Computed values

formula & symmetry & method & remark & DOS near E$_{F}$ (about ±0.4 eV) [states/eV per atom] \\
\hline
orthorhombic GeSnC & No. 74 & BEEF-vdW & doubtful: the cells may differ in a second way, such as a distortion that only some of them made, so their differences needn't come from the stated change & 0.261 \\